Simulation summary

| crystal | symmetry | functional | remark | magnetization M [μB per atom] |
|---|---|---|---|---|
| rhombohedral La4Ga6BrF | R3m | r2SCAN+rVV10 | - | 0.00 |
| monoclinic CoOsSiP7 | Pc | r²SCAN | - | 0.00 |
| monoclinic In23MoAs7Te24Se | Cm | r2SCAN+rVV10 | the magnetic order is undecided | 0.07 |
| Y2NiSi3 | Pmmn | r²SCAN | - | 0.00 |